Simulation summary

Ba3NiRu2O9 (P63/mmc, no. 194) | r2SCAN+U | main component Vzz of the EFG tensor at Ni -0.54 ×10²¹ V/m² | Ni quadrupolar asymmetry parameter ηQ 0.89 | modulus of the nickel nuclear quadrupole coupling e²Qq/h 2.12 MHz | highest pure quadrupole resonance frequency of nickel 1.19 MHz | main component Vzz of the EFG tensor at Ru -0.96 ×10²¹ V/m² | Ru quadrupolar asymmetry parameter ηQ 0.25
ZrCu2Zn9 (P6/mmm) | DFT-r2SCAN | average volume of zirconium atoms by Bader partitioning 15.9 Å^3 | average volume of copper atoms by Bader partitioning 13.3 Å^3 | average volume of zinc atoms by Bader partitioning 14.4 Å^3
Ba4MnSb4 (P42/nmc) | r2SCAN+rVV10 | computed SOC-corrected band gap 0.00 eV
LiFeP2O7 (lithium iron(III) pyrophosphate) (C2, no. 5) | r2SCAN+U | main component Vzz of the EFG tensor at Li 0.191 ×10²¹ V/m² | Li quadrupolar asymmetry parameter ηQ 0.67 | modulus of the lithium nuclear quadrupole coupling e²Qq/h 0.185 MHz | highest pure quadrupole resonance frequency of lithium 0.099 MHz | main component Vzz of the EFG tensor at Fe 2.60 ×10²¹ V/m² | Fe quadrupolar asymmetry parameter ηQ 0.23
CaAg3 (R-3m, no. 166) | DFT-r2SCAN | K0 69 GPa
CuZn3Ga (Cmcm) | DFT-r2SCAN | average net Bader charge per Cu atom -0.22 e | average net Bader charge per Zn atom 0.06 e | average net Bader charge per Ga atom 0.03 e
Ca3NbO6 (R-3, no. 148) | DFT-r2SCAN | ρλ along the worst axis 56.8 ×10⁻¹⁶ Ω m² | spin polarization P of the electric current -100 %
TiCoRhIr (Pmmm, no. 47) | DFT-r2SCAN | single-crystal elastic constant C11 344 GPa | single-crystal elastic constant C12 201 GPa | single-crystal elastic constant C13 198 GPa | single-crystal elastic constant C22 359 GPa | single-crystal elastic constant C23 159 GPa | single-crystal elastic constant C33 320 GPa
Mg2Au8Sn (Immm, no. 71) | DFT-r2SCAN | average volume of magnesium atoms by Bader partitioning 5.6 Å^3 | average volume of gold atoms by Bader partitioning 21.9 Å^3 | average volume of tin atoms by Bader partitioning 16.3 Å^3
Sr2Zn3Al4Ge (P-4m2, no. 115) | DFT-r2SCAN | ρλ along the worst axis 32.4 ×10⁻¹⁶ Ω m²
Cu3Ta7O19 (P63/m, no. 176) | DFT-r2SCAN | me* in the ab plane 1.1 m_0 | electron mass parallel to the c-axis 0.47 m_0
Ca4Rh3C5 (C2/m) | DFT-r2SCAN | optical reflectivity R at 450 nm 37 % | optical reflectivity R at 550 nm 37 % | optical reflectivity R at 633 nm 41 % | optical reflectivity R at 650 nm 43 %
TiPd3Cu (Cmcm, no. 63) | DFT-r2SCAN | Ti 3d PDOS at EF (states/eV/Ti atom) 0.81 | Pd 4d PDOS at EF (states/eV/Pd atom) 0.16 | Cu 3d PDOS at EF (states/eV/Cu atom) 0.086
Y2NiSi (Amm2, no. 38) | DFT-r2SCAN | ε″ (interband, 3 eV) 8.2 | ε″ (interband, 5 eV) 7.6
AlH3 (aluminum hydride) (Fd-3m, no. 227) | r2SCAN+SOC | SOC-induced valence-band spin splitting 0.00 meV | VB spin-splitting coefficient α 0.00 eV Å | SOC-induced conduction-band spin splitting 0.00 meV | spin-splitting coefficient α for conduction electrons 0.00 eV Å
Ca2Cu3AgAl4 (P-4m2) | DFT-r2SCAN | ε″ (interband, 3 eV) 4.6 | ε″ (interband, 5 eV) 5.2